Calculated properties

When Zn2In2S5 (R3m) is measured, the band gap is 2.62 eV (IIIa, 300 K, direct, E perpendicular to c, reflection). At the HSE level, Zn2In2S5 in R3m shows a calculated band-gap energy of 0.77 eV.